DFT results

| Compound | Space group | Case | Theory | Remark | Result |
|---|---|---|---|---|---|
| Sn2AlPd6 | P-62m, No. 189 | Zn(Sn), x_Zn = 16.7% | r²SCAN+SOC | - | density of states within about 0.4 eV of the Fermi level 0.375 states/eV per atom |
| Au3Pd3Mg | P6_3/m, No. 176 | Cu(Pd), 1 of 12 replaced | rMS-RPBEl | - | density of states within about 0.4 eV of the Fermi level 0.353 states/eV per atom |
| Ni5Ru2Ge2Si2 | P3m1, No. 156 | neutral V(Ni) (next to 3 Ge, 5 Ni, 3 Ru and 3 Si), cell size N_atoms = 33 | r²SCAN | - | density of states within about 0.4 eV of the Fermi level 0.581 states/eV per atom |
| PtNi8Si3 | P-1, No. 2 | middle impurity pair | PBEsol | - | density of states within about 0.4 eV of the Fermi level 0.710 states/eV per atom |
| Ti10Ga3As3 | P-62m | neutral Ga-on-Ti antisite (next to 3 As, 3 Ga and 2 Ti), 48-atom cell | PBEsol | - | density of states within about 0.4 eV of the Fermi level 0.775 states/eV per atom |
| Sb3Se4 | - | neutral V(Sb) (site 1 of 2) in a sheet, cell size N_atoms = 28 | PBEsol | - | density of states within about 0.4 eV of the Fermi level 0.184 states/eV per atom |
| In2AlFe3Co6 | Immm, No. 71 | - | r²SCAN | - | density of states within about 0.4 eV of the Fermi level 0.558 states/eV per atom; spin polarisation near the Fermi level -37.87 %; shear modulus (Hill average) 86.14 GPa; Young's modulus (Hill average) 221.1 GPa; largest spin moment on one atom 3.047 μB; energy of mixing from Co2FeAl and Co2FeIn in the Fm-3m structure 9.045 meV/atom |
| Nb4AgSnC2 | P-6m2 | neutral Ag-on-Sn antisite, 32-atom cell | PBEsol | - | density of states within about 0.4 eV of the Fermi level 0.497 states/eV per atom |
| GaZn2Ir4Mg | P4/mmm, No. 123 | neutral Ga(Zn) (site 2 of 2), cell size N_atoms = 32 | HSE06 | - | density of states within about 0.4 eV of the Fermi level 0.257 states/eV per atom |
| Al5Ni2Zr | I4/mmm, No. 139 | W(Zr), 1 of 5 replaced | M06-SX | - | density of states within about 0.4 eV of the Fermi level 0.169 states/eV per atom |
| Al4CuCo2Ru | R-3m, No. 166 | neutral V(Co), cell size N_atoms = 32 | r²SCAN | - | density of states within about 0.4 eV of the Fermi level 0.471 states/eV per atom |
| SnGa3Au4Ba2 | P-4m2, No. 115 | neutral V(Ga) (4-fold site), cell size N_atoms = 30 | r²SCAN+SOC | - | density of states within about 0.4 eV of the Fermi level 0.452 states/eV per atom |
| Rh4YLa2Sb3 | P-4m2, No. 115 | neutral Rh(i), cell size N_atoms = 30 | r²SCAN | - | density of states within about 0.4 eV of the Fermi level 0.635 states/eV per atom |
| Zr4HfC5 | C2/m, No. 12 | - | PBEsol | - | density of states within about 0.4 eV of the Fermi level 0.160 states/eV per atom |
| Y2Au3Al4Sn | P-4m2 | - | optB88-vdW | - | density of states within about 0.4 eV of the Fermi level 0.324 states/eV per atom |
| AlNiLa | P2_1/c, No. 14 | Si(Al), 1 of 8 replaced | LDA | - | density of states within about 0.4 eV of the Fermi level 0.622 states/eV per atom |
| Ti3ZrGe3Si5 | P2, No. 3 | Ga(Ge) (next to 2 Ge, 7 Si, 3 Ti and 2 Zr), 1 of 9 replaced | r²SCAN | - | density of states within about 0.4 eV of the Fermi level 0.371 states/eV per atom |
| Rh3Y2Si | R-3m, No. 166 | neutral Y(Rh), cell size N_atoms = 24 | mBEEF | - | density of states within about 0.4 eV of the Fermi level 0.513 states/eV per atom |
| SnZn8Mg3 | P3m1, No. 156 | - | LDA | - | density of states within about 0.4 eV of the Fermi level 0.289 states/eV per atom |
| WCrFeAl | F-43m | Ga substituting for Al, 1 in 8 | r²SCAN | doubtful: the cells may be in different spin or electronic states, so their differences needn't come from the stated change | density of states within about 0.4 eV of the Fermi level 0.697 states/eV per atom; spin polarisation near the Fermi level -65.06 %; largest spin moment on one atom 1.576 μB |
| Ti8C4NO3 | R-3m, No. 166 | Si(C) (site 1 of 2), x_Si = 25% | HSE06 | - | density of states within about 0.4 eV of the Fermi level 0.309 states/eV per atom |
| Sc2PdAu | P4/mmm | Hf substituting for Sc, 1 in 16 | r²SCAN | - | density of states within about 0.4 eV of the Fermi level 0.701 states/eV per atom |
| Zr12HfMg3 | P4/mmm, No. 123 | Ca(Mg) (site 1 of 2), 1 of 6 replaced | r²SCAN+SOC | - | density of states within about 0.4 eV of the Fermi level 1.115 states/eV per atom |
| MoNbTaS5Se | P1, No. 1 | - | HSE06+D3(BJ) | - | density of states within about 0.4 eV of the Fermi level 0.459 states/eV per atom; energy of mixing from Ta2MoS5Se and Nb2MoS5Se in the Cm structure -0.229 meV/atom |
| Ga3Ca3Si | P-1, No. 2 | neutral V(Ca) (8-fold site), cell size N_atoms = 28 | PBEsol | - | density of states within about 0.4 eV of the Fermi level 0.507 states/eV per atom |
| In4Sb3Se | I-42m, No. 121 | Ge(Sb) (site 2 of 2), 1 of 12 replaced | r²SCAN | - | density of states within about 0.4 eV of the Fermi level 0.256 states/eV per atom |
| HfNb5Pd4Al6 | Amm2 | - | HSE06 | - | density of states within about 0.4 eV of the Fermi level 0.392 states/eV per atom; energy of mixing from Hf3Pd2Al3 and Nb3Pd2Al3 in the P-62m structure 4.794 meV/atom |
| BiSc6O12 | R-3, No. 148 | neutral Bi(i), cell size N_atoms = 38 | HISS | doubtful: the average over energy may be far from the value at the Fermi level itself, and can even change the other way | density of states within about 0.4 eV of the Fermi level 0.067 states/eV per atom |
| Ga4AuPd3Sr2 | P-4m2, No. 115 | neutral V(Ga) (site 3 of 3), cell size N_atoms = 30 | PBEsol | - | density of states within about 0.4 eV of the Fermi level 0.463 states/eV per atom |
| delafossite PdCoO2 | R-3m | Rh substituting for Co, 1 in 7 | PBEsol+U | - | density of states within about 0.4 eV of the Fermi level 0.216 states/eV per atom |
| 4Hc-TaSe2 | P63mc | Te substituting for Se (site 2 of 4), 1 in 24 | r²SCAN+D3(BJ) | - | density of states within about 0.4 eV of the Fermi level 0.636 states/eV per atom |
| MoCoSr2O6 | I4/m, No. 87 | La(Sr), 1 of 6 replaced | LDA | not the ground state | density of states within about 0.4 eV of the Fermi level 0.337 states/eV per atom; spin polarisation near the Fermi level -72.34 %; net spin moment of the cell 8.018 μB; largest spin moment on one atom 2.447 μB |